Simulation summary

Si vacancy near the 4H-SiC/nitrided SiO2 interface, polar faces, 6.4 Å into the 4H-SiC from interface 2, the C face, (000-1), of 4H-SiC against nitrided SiO2, at a site bonded to 4 C / DFT-r2SCAN (remark: one site in one model; the same calculation in HSE06 missed its lab check) / transition level above valence band of 4H-SiC (-1/-2): 1.96 eV / transition level above valence band of 4H-SiC (-2/-3): 2.35 eV
intermediate in the aqueous cleavage of the Si-O bond of Si(OH)3-OSi(CH3)3 (a cluster model of a silylated oxide or low-k film) by F⁻, 3 further explicit waters, etchant at 1 mol/L, associative path; at this point: adduct / B3LYP-D4/C-PCM / Si-O distance (bond to the leaving group): 1.744 Å / Si-F distance (new bond): 1.734 Å / angle between the new bond and the bond to the leaving group: 177 degrees
Ba- and W-codoped o-HfO2 (Pca2₁), Ba at 6.25% and W at 6.25% of the cation sublattice, σ = 0, single SQS configuration, Hf28Ba2W2O64 / DFT-HSE06 (remark: not checked against measurements; uncertain, as one strain is very soft) / Hill bulk modulus: 126 GPa / Hill shear modulus: 75 GPa
α-cristobalite SiO2(101) with 4.9 single silanols per nm², O atom (in C7H9MgO3; bonded to 2 O) of the adsorbed product of the step O-Mg(EtCp)* + O3 → O-Mg(EtCpO3)* (earlier: Mg(EtCp)2 binds at O-H and loses EtCp as EtCpH), coverage 0.61 per nm² / r²SCAN ΔSCF on r²SCAN+rVV10 geometries (remark: its lab check passed, but had no case like this; the product may have lower forms; less sure, as electrons probably drifted into a level that the hole pulls down) / core-level O 1s binding energy (from the vacuum level of the adsorbate-free surface, calibrated to one measured line): 538.90 eV / core-level O 1s binding-energy shift (relative to the substrate's own line): 0.93 eV / final-state (screening) part of the O 1s shift (relative to the substrate's own line): -0.76 eV
Hf0.25Zr0.75O2 (polar orthorhombic Pca2₁) doped with Ba on 6.25% of the cation sublattice and charge-balanced by vacancies on 3.12% of O sites, stress-free, one Zr23Hf7Ba2O62 SQS, homogeneous ferroelectric reversal along the tetragonal-mediated path / r²SCAN+rVV10 (remark: not checked against measurements; the tetragonal structure is distorted; the reversed state isn't stable) / barrier to reach the tetragonal phase: 40.7 meV per formula unit
H2O oxidative addition at Ir(Me-amd)(CO)2 forming IrH(Me-amd)(OH)(CO)2 in the gas phase, Me-amd: N,N'-dimethylacetamidinate / transition-state theory with Eckart tunneling on PBE0-D3(BJ)//ωB97X-D3(BJ) (remark: the same calculation in ωB97M-V missed its lab check on rates; may be far slower at low pressure) / log10 of the rate constant in cm³ molecule⁻¹ s⁻¹ (100 °C, high-pressure limit): -34.7 / log10 of the rate constant in cm³ molecule⁻¹ s⁻¹ (200 °C, high-pressure limit): -30.3 / log10 of the rate constant in cm³ molecule⁻¹ s⁻¹ (300 °C, high-pressure limit): -27.4 / log10 of the rate constant in cm³ molecule⁻¹ s⁻¹ (400 °C, high-pressure limit): -25.3
amorphous mixed oxide of indium, gallium and zinc in the atomic proportions 3:2:1, In atom (bonded to 5 O; 3.55 Å from the defect) at interstitial H (charge +1; as a hydroxyl; nearest metals Ga at 2.5 Å, In at 2.6 Å, In at 2.8 Å, In at 3.1 Å and In at 3.3 Å) / DFT-r2SCAN (remark: not checked against measurements; a learned potential made the glass; without the cell's charged background, about 0.2 eV higher per unit of positive charge; with the core hole its sign may differ) / initial-state In 1s binding-energy shift (relative to its element's mean in the defect-free film): 0.00 eV / initial-state In 1s binding-energy shift (relative to the same atom without the defect): 0.04 eV
vacuum-separated ZrO2 (001) slab containing 6 cation planes and constructed from the tetragonal structure (space group P42/nmc), Miller indices referred to a 3.6 × 3.6 × 5.2 Å cell, 1 NH3 adsorbed per 26 Å² surface cell on each side / r²SCAN+rVV10 (remark: not checked against measurements; the film left that phase as it relaxed, and what it became depends on the search; sensitive to the arrangement of H) / magnitude of the difference between its faces' vacuum levels: 0.00 eV
gas-phase dissociative ionization e⁻ + Hf(NMe2)(OH) → Hf(OH) + NMe2⁺ (rearranged) + 2 e⁻ / CCSD(T)//ωB97X-D3(BJ) (remark: not checked against measurements) / thermochemical threshold energy at 0 K: 9.72 eV
monoclinic (P21/c) HfO2 with Ce on 12.5% of the cation sites, clamped to the polar phase's (001) plane at 0% biaxial strain, in its own lowest orientation, one quasi-random Hf28Ce4O64 cell / r²SCAN+rVV10 (remark: not checked against measurements) / energy relative to the polar Pca21 film: -6.8 meV per formula unit
Ge(110) surface covered with adsorbed chlorine, reaction Si2H6(g) + Cl* → SiH3* + SiH3Cl(g) (exchange with a surface group; the two bonds swap partners) at a surface Ge atom, cell cross-section 1.36 nm² parallel to the surface / r²SCAN+rVV10 (remark: includes the strain of a crowded layer) / length of the new Si-Ge bond in the product: 2.43 Å
amorphous InGaZnO4 (cooled at 270 K/ps), O atom (bonded to 1 Ga and 2 Zn; to 1 Ga and 3 Zn without the defect; 3.12 Å from the defect) at an O vacancy with one H 3.6 Å away (charge -1; as H on metal; the missing O was bonded to 2 In and 1 Ga; the metals nearest to the vacant site are Zn at 1.5 Å, In at 1.9 Å, Zn at 2.1 Å, Zn at 2.6 Å and Ga at 3.0 Å) / HSE06 on r²SCAN geometries (remark: such values missed their lab check; a learned potential made the glass; metals trap two of the electrons, and in HSE06 such forms are almost never as stable as charge +1; includes a lasting rearrangement of the glass; the sign means little, as η is near 1) / quadrupole coupling C_Q of ¹⁷O: 3.83 MHz
α-Al2O3 in R-3c, C on O's site next to Mg on Al's site, charge 0, spin 1/2, about C1 symmetry, nucleus: Mg with 5 O at 1.94 to 2.17 Å, part of the defect, 2.44 Å from the atom with the most spin / PBEsol on HSE06 geometries (remark: the isotropic part lacks core polarization) / isotropic ²⁵Mg hyperfine coupling a: -2.40 MHz / axial ²⁵Mg hyperfine coupling b (A∥ = a + 2b): -0.88 MHz
amorphous In-Ga mixed oxide with a molar In-to-Ga ratio of 1:1, O atom (neighbours In at 2.15 Å (which has 5 O), In at 2.15 Å (6 O), In at 2.15 Å (5 O)), no defects, quench #6 / LAK ΔSCF on r²SCAN geometries (remark: not checked against measurements; a learned potential made the glass) / core-level O 1s binding-energy shift (relative to its element's mean in the defect-free film): -0.34 eV
H-terminated Si0.5Ge0.5(100)-(2×1) (one H per dimer atom), band of the antisymmetric deformation of CH3 bonded to N (the lower in wavenumber of 2 such; 2 modes per cell) at the reacting site after the step Si-H* + Hf(NEtMe)4 → Si-Hf(NEtMe)3* + HNEtMe, cell covering 1.2 square nanometres / r²SCAN+rVV10 (remark: not checked against measurements; one random arrangement of the alloy; the product may have lower forms) / infrared intensity (per cell, field normal to the surface): 2.6 km/mol
the aqueous equilibrium [Ba(H2O)9]²⁺ + Cl⁻ ⇌ [BaCl(H2O)7]⁺ + 2 H2O / PBE0-D3(BJ)/SMD//B3LYP-D4 with 12 explicit outer waters (remark: the same calculation in ωB97M-V/SMD missed its lab check; the method's mean absolute error on like measurements is 3.3 log units; a structure keeps a stray imaginary mode) / log10 of the binding constant at 25 °C: -0.6